Q: What does r²SCAN with HSE06 band edges give for an O interstitial in beta-Sr2SiO4 (P21/c, No. 14) (remark: further charges may be stable)?
A: The unpaired electrons (charge +1) is 1, the unpaired electrons (charge 0) is 0.00, the unpaired electrons (charge -1) is 1 and the unpaired electrons (charge -2) is 0.00.

When CdSe (phase not stated) is measured, the ionisation energy is 6.62 eV (photothreshold).
Q: What does r²SCAN+rVV10 give for the (11-20) surface of CdSe (P63mc) (ending in CdSe over CdSe, from the bulk band edges)?
A: The ionization potential is 6.00 eV.